Calculated properties

compound & symmetry & case & functional & formation energy [eV] \\
\hline
tetragonal Mo1 O4 Sn1 & I4_1md & neutral vacancy on the O sublattice, O-rich & DFT (r2SCAN) & 4.48 \\
Mg2Mn(PO4)2 & P21/c & neutral O vacancy, O-rich & r2SCAN+U & 5.12 \\
monoclinic Ba1 O12 Sr3 Zr4 & Pm & neutral vacancy on the O sublattice, O-rich & DFT (r2SCAN) & 7.03 \\
orthorhombic Ga1 Te1 Y2 & Cmcm & neutral vacancy on the Te sublattice, Te-rich & r2SCAN+rVV10 & 4.04 \\